Calculated properties

| Crystal | Symmetry | Functional | Calculated band gap [eV] |
|---|---|---|---|
| Sr₁₀N₅Br₄Cl | R3̄m | HSE06 | 2.91 |
| PtInSb | P4/nmm | HSE06 | 0.00 |
| NaAg(NO₂)₂ | Fdd2 | HSE06 | 3.78 |
| RbCmS₂ | P6₃/mmc | r2SCAN+rVV10 | 2.47 |
| TlSb₃S₅ | P2₁/c | HSE06 | 2.12 |
| CeNiBeP₂ | I4̄m2 | HSE06 | 0.00 |
| Na₃Tl₃MgCl₈ | R3̄m | HSE06 | 3.78 |
| CuAlGe₂S₆ | C2/c | HSE06 | 2.43 |
| C₁₁H₁₅CrN₂O₁₀ | C2/c | HSE06 | 3.59 |
| CaGaN | P4/nmm | HSE06 | 0.00 |
| Ba₇Nb₃O₁₅ | P1 | r²SCAN | 0.97 |
| Y₅BSe₄ | I4/m | HSE06 | 0.00 |